Computed values

formula  space group  case  functional  result
Ba₂ZrSnO₆  P4/mmm  -  GGA-PBEsol  enthalpy of formation -2.9 eV per atom
ZrNbO₄  R3̄m  -  LDA (VWN)  DOS near E_F (about ±0.2 eV) 0.909 states/eV per atom
WMo₃S₈  Pmm2  (010) plane strained biaxially by +2%  r2SCAN+rVV10  CBM effective mass 0.59 m_e
Pb2SnTiO6  P4/mmm  -  PBE0  calculated minimum direct band gap 3.782 eV
TaN  P6₃/mmc  in the MoN lattice  GGA-PBE  mean distance to the closest neighbouring atom 2.173 angstrom; average nearest-neighbor distance at the 6-coordinate Ta site 2.182 angstrom
Al2AsP  P-4m2  -  r²SCAN  arithmetic mean of the Voigt and Reuss shear moduli 48.28 GPa; Hill-averaged Young's modulus 121.3 GPa; elastic constant C11 157.1 GPa; elastic constant C12 31.45 GPa; elastic constant C13 61.01 GPa
Sn₂HfTiO₆  I4mm  -  GGA-PBEsol  average volume per atom 13 Å^3/atom
AsGa3N4  P3m1  on the lattice of InGa3N4  PBE0  calculated band gap E_g 1.4 eV